Crystal & Symmetry & Case & Functional & Remark & Isotropic ¹⁴N hyperfine coupling a [MHz] & Axial ¹⁴N hyperfine coupling b (A∥ = a + 2b) [MHz] \\
\hline
AlN & - & substitutional zirconium on the aluminum site (Zr$_{Al}$), charge 0, spin 1/2, about Cs symmetry, nucleus: N with 3 Al at 1.85 to 1.87 Å and 1 Zr at 2.13 Å, 2.13 Å from the atom with the most spin & r²SCAN on HSE06 geometries & in a test radical the isotropic part was over 25% off the all-electron value & 1.67 & 2.05 \\
beta-Si$_{3}$N$_{4}$ & P6$_{3}$/m, #176 & substitutional vanadium on the silicon site, charge -1, spin 1, about Cs symmetry, nucleus: N with 2 Si at 1.69 Å and 1 V at 1.94 Å, 1.94 Å from the atom with the most spin & r²SCAN on HSE06 geometries & in a test radical the isotropic part was over 25% off the all-electron value & -3.31 & 0.08 \\